Simulation summary

According to DFT (r2SCAN), a (210)-oriented surface of TiPtSi [#62] (terminated by Si over Ti) has a work function φ of 4.6 eV.
At the r2SCAN on a learned potential's paths level, strontium interstitial migration in scheelite strontium tungstate [#88] (ion charge: 2, path: the easiest that leads in all three directions) shows a 3D migration barrier of 1.47 eV.
At the DFT (r2SCAN) level, a (101)-oriented surface of Zr₂Ir [#140] (terminated by Zr over Ir) shows a work function φ of 3.8 eV.
At the DFT (r2SCAN) level, arsenopyrite-type RuSbTe [P21/c] shows a computed electronic band gap of 0.7 eV. Experiment gives RuSbTe (P21/c) a band gap of 0.5 eV (thermal gap, from data above 500 K, resistivity vs temperature).
At the hybrid DFT (HSE06) level, Ag vacancy in Ag2MgSiSe3S [Cm] shows a transition level ε(-1/0) measured from the VBM of 0.16 eV and a transition level ε(-1/0) measured down from the CBM of 1.74 eV.
According to r2SCAN+rVV10, a (010)-oriented surface of VSe₄ [#15] (terminated by Se over 2 Se, from the bulk band edges) has an ionization energy of 4.8 eV.
At the hybrid DFT (HSE06) level, Al_Zn in Hg₂CdZnS₄ [#121] shows a transition level ε(0/+1) measured from the VBM of 1.37 eV and a transition level ε(0/+1) measured down from the CBM of 0.00 eV.
At the r2SCAN+U level, the (13-1) surface of Mg2Mn(PO4)2 [P21/c] (ending in O over O, O and O) shows a magnetization integrated within the sphere around each topmost Mn atom of 4.02 μ_B.
At the DFT (r2SCAN) level, H migration by the interstitial mechanism in Sc2O3 [Ia-3] (bixbyite, charge -1) shows a three-dimensional migration energy of 1.54 eV.
At the DFT (r2SCAN) level, a (001)-oriented surface of iron monoaluminide (FeAl) [#123] (terminated by Fe over Al and, on the other side, terminated by Al over Fe) shows a surface energy averaged over both terminations of 2.20 J m⁻² and a mean tensile surface stress τ (in-plane average) of 1.8 N/m.
According to DFT (r2SCAN), PtSbS [#198] has a formation energy of -0.5 eV per atom.
According to hybrid DFT (HSE06), a (100)-oriented surface of cubic K₂Sn₂O₃ (terminated by a half-occupied layer of K₄O₂ over O, from the bulk band edges) (remark: The ionisation energy lies outside the usual range, so it may be wrong) has a conduction band minimum below the vacuum level of -0.4 eV.